Computed values

crystal	system	method	remark	C_Q(⁶⁷Zn) [MHz]	EFG tensor asymmetry
non-crystalline InGaZnO$_4$ formed by cooling at 3 kelvin per picosecond	Zn atom (bonded to 4 O; 3.57 Å from the defect) at an O vacancy (charge 0; the missing O was bonded to 1 Ga and 3 Zn; nearest metals Ga at 1.6 Å, Zn at 1.8 Å, Zn at 1.8 Å, Zn at 3.1 Å and Ga at 3.4 Å)	r2SCAN	such values missed their lab check; a learned potential made the glass; the sign means little, as η is near 1	14.5	0.97